Simulation summary

* MoIr2 in P6/mmm, on the lattice of MoNi2: LDA electronic DOS in a window of about ±0.2 eV centered on the Fermi energy 0.683 states/eV per atom
* Al2Au2Mg2Sr in R-3m: rSCAN electronic DOS in a window of about ±0.2 eV centered on the Fermi energy 0.504 states/eV per atom
* BiInPd4Mn2 in R-3m: r2SCAN electronic DOS in a window of about ±0.2 eV centered on the Fermi energy 0.360 states/eV per atom, DOS spin polarization near E_F -13.50 %, maximum atom-resolved spin moment 4.355 Bohr magnetons
* Hf3Ge2 in P4/mbm: SG4 electronic DOS in a window of about ±0.2 eV centered on the Fermi energy 0.688 states/eV per atom
* YLaSbAs in R3m: TPSS electronic DOS in a window of about ±0.2 eV centered on the Fermi energy 0.144 states/eV per atom
* Co3W in P4/mmm: LDA electronic DOS in a window of about ±0.2 eV centered on the Fermi energy 1.105 states/eV per atom, DOS spin polarization near E_F -34.37 %, maximum atom-resolved spin moment 1.594 Bohr magnetons
* BiCu3Se4 in I-42m: LDA electronic DOS in a window of about ±0.2 eV centered on the Fermi energy 0.557 states/eV per atom
* Cu2LuAs2 in P-3m1: WC electronic DOS in a window of about ±0.2 eV centered on the Fermi energy 0.397 states/eV per atom
* MnSTe in P-6m2: rev-vdW-DF2 (remark: not the ground state; doubtful: it relaxed to a cell whose proportions differ from the given one's by over 8%) electronic DOS in a window of about ±0.2 eV centered on the Fermi energy 0.662 states/eV per atom, DOS spin polarization near E_F 56.81 %, maximum atom-resolved spin moment 1.724 Bohr magnetons
* L12 Cu3Pd in Pm-3m, ε = -3% along [111], all other strain components zero: LDA (VWN) electronic DOS in a window of about ±0.2 eV centered on the Fermi energy 0.354 states/eV per atom, average electron speed at the Fermi level 7.064 10⁵ m/s
* Mn2NiS4 in C2/m: TASK (remark: not the ground state; doubtful) electronic DOS in a window of about ±0.2 eV centered on the Fermi energy 0.464 states/eV per atom, DOS spin polarization near E_F 4.35 %, maximum atom-resolved spin moment 3.386 Bohr magnetons
* Ba2PtIrSb2 in P-6m2: r2SCAN electronic DOS in a window of about ±0.2 eV centered on the Fermi energy 0.840 states/eV per atom, modulus of rigidity (Hill average) 25.18 GPa, Young's modulus (Voigt–Reuss–Hill average) 67.23 GPa, second-order elastic constant C11 132.6 GPa, second-order elastic constant C12 89.06 GPa, second-order elastic constant C13 32.81 GPa
* AuW4GeC2 in P-6m2, fixed Cr4AuGeC2 cell: PBEsol electronic DOS in a window of about ±0.2 eV centered on the Fermi energy 0.556 states/eV per atom
* Ga4PdRu3 in R-3m: r2SCAN electronic DOS in a window of about ±0.2 eV centered on the Fermi energy 0.283 states/eV per atom
* HfZr3Mo2Si4 in Amm2, +2% biaxial strain in the (001) plane, other dimensions held: PBEsol electronic DOS in a window of about ±0.2 eV centered on the Fermi energy 0.377 states/eV per atom, ΔE vs. the undeformed cell 16.34 meV per atom, mean in-plane normal stress in the tension-positive convention 7.472 GPa
* Ru2PtNiBa2Ge4 in P-4m2: optB88-vdW electronic DOS in a window of about ±0.2 eV centered on the Fermi energy 0.344 states/eV per atom